DFT results

Calculations on Al2BiAsTe4 (space group P2/m) with r2SCAN yield a volume per atom of 27.3 Å^3/atom.

With PBEsol, we obtain for HfIrPdSc (space group F-43m) an elastic tensor component C44 of 66.61 GPa, a ħω_p (directional average) of 5.205 eV, a ρ0λ averaged over transport directions of 9.935 10⁻¹⁶ Ω m², an isotropic Poisson ratio (VRH) of 0.388, a polycrystalline P-wave velocity of 4.252 km/s and a transverse acoustic velocity vT in polycrystalline form of 1.821 km/s.

Calculations on BaIn2Sb (space group P4mm) with r²SCAN+D3(BJ) yield an electronic density of states near the Fermi level (within about 0.2 eV) of 0.238 states/eV per atom and a mean magnitude of the group velocity on the Fermi surface of 6.485 10⁵ m/s.

With SG4, we obtain for RbS4Sb2Tl (space group C2) a volume per atom of 29.7 Å^3/atom.

Calculations on ordered In0.25Al0.25Ga0.5Te0.25Se0.75 (space group Cm) with HSE06+D3(BJ) yield a theoretical electronic band gap of 1.27 eV.

With SCAN, we obtain for ScNiAs (space group F-43m) a volume per atom of 16.1 Å^3/atom.

Calculations on ordered Ba0.5Sr0.5PtGe3 (space group Amm2) (-0.5% [001] uniaxial strain) with r2SCAN yield a volume per atom of 21.1 Å^3/atom.

Calculations on HgSSi (space group Pmn21) with sX-LDA yield a volume per atom of 21.5 Å^3/atom.

Calculations on AgAsCu2Te4 (space group I-42m) with r²SCAN+SOC yield an enthalpy of formation of -0.05 eV atom⁻¹.

With r2SCAN, we obtain for Ag3BaZn (space group I4mm) an enthalpy of formation of -0.19 eV atom⁻¹.

With r2SCAN, we obtain for ordered Sc0.75Ga0.25N (space group C2/m) a volume per atom of 11.0 Å^3/atom.

With r2SCAN, we obtain for CdInNiPd (space group F-43m) a volume per atom of 16.1 Å^3/atom.

With PET-OMat-S (machine-learned potential), we obtain for AlInPdRu (space group F-43m) an enthalpy of formation of -0.41 eV atom⁻¹.

Calculations on NbRhZn (space group I4mm) with OFR2 yield a volume per atom of 14.9 Å^3/atom.

Calculations on LaP2Pt2Sr (space group P-3m1) with PBEsol yield a basal-plane ρλ of 17.98 10⁻¹⁶ Ω m², a c-axis resistivity scaling figure of merit (ρ0λ) of 669.6 10⁻¹⁶ Ω m², an isotropic Poisson ratio (VRH) of 0.314, a polycrystalline P-wave velocity of 4.298 km/s, a transverse acoustic velocity vT in polycrystalline form of 2.237 km/s and an elastic Debye temperature θD of 270.1 K.

With MACE-MPA-0 (machine-learned potential), we obtain for ordered Hg0.25Zn0.75S0.25Te0.75 (space group P3m1) a B0 of 44 GPa.

With PET-OMAD-S (machine-learned potential), we obtain for K2S (space group Fm-3m) (+2% [111] uniaxial strain) a strain energy of 0.981 meV/atom and a uniaxial stress (+ tensile, − compressive) of 0.477 GPa.

Calculations on SSe3SnZr (space group P3m1) (at a pressure of 1.5 GPa) with rVV10 yield a theoretical lowest direct bandgap of 0.822 eV.

Calculations on InAl2P3 (space group Imm2) (at 3 GPa) with PBEsol yield a frequency of the lowest Γ-point optical mode (negative values denote imaginary frequencies) of 82.88 cm^-1, an average lattice thermal conductivity at room temperature of 28.30 W m-1 K-1 and a directionally averaged lattice thermal conductivity at room temperature without isotope scattering of 28.35 W m-1 K-1.

Calculations on BLaRh2Ru (space group P4/mmm) (same cell size and shape as ScRuRh2B) with r2SCAN yield a ⟨dNN⟩ of 2.210 Å and a ⟨dNN⟩ (La site, 12-fold coordination) of 2.892 Å.

With PBEsol, we obtain for Nb3Rh (space group Pm-3n) (+0.5% [110] uniaxial strain) a frequency of the lowest Γ-point optical mode (negative values denote imaginary frequencies) of 106.5 cm^-1.

With rSCAN, we obtain for BaCu (space group R-3m) a volume per atom of 36.0 Å^3/atom.

Calculations on CaLa2O6Sn (space group R-3) with LDA yield a volume per atom of 13.9 Å^3/atom.

Calculations on ordered Sn0.75Si0.25O2 (space group Immm) with HSE06 yield a theoretical electronic band gap of 3.40 eV.

With r2SCAN, we obtain for BiF6K2Li (space group R-3) a volume per atom of 15.4 Å^3/atom.

Calculations on BaPdZn2 (space group R-3m) (biaxially strained by +2.4% in the (0001) plane) with r2SCAN yield a theoretical electronic band gap of 0.00 eV.

With PBEsol, we obtain for LaTi2Pd2 (space group Fmmm) (remark: doubtful: it relaxed to a cell whose proportions differ from the given one's by over 8%) a theoretical electronic band gap of 0.00 eV.

Calculations on Ag3F7Ti (space group R3m) (+1% [11-20] uniaxial strain) with PBEsol (remark: without LO-TO splitting) yield a highest-frequency Γ mode without LO–TO splitting of 538 cm^-1.

With r2SCAN, we obtain for AlGa2P3 (space group C2221) a frequency of the lowest Γ-point optical mode (negative values denote imaginary frequencies) of 103.8 cm^-1, an average lattice thermal conductivity at room temperature of 45.15 W m-1 K-1 and a directionally averaged lattice thermal conductivity at room temperature without isotope scattering of 46.05 W m-1 K-1.

With PET-OMat-S+D3(BJ) (machine-learned potential), we obtain for Rb2HgO2 (space group I4/mmm) (-1% biaxial strain in the (110) plane) a strain energy of 1.039 meV/atom and a mean in-plane stress σ∥ (positive = tensile) of -0.721 GPa.

Calculations on CuHg4 (space group I4/mmm) with PBEsol yield a theoretical electronic band gap of 0.00 eV.

Calculations on Co2RuSi2 (space group I4/mmm) with PET-OMat-S (machine-learned potential) yield an enthalpy of formation of -0.15 eV atom⁻¹.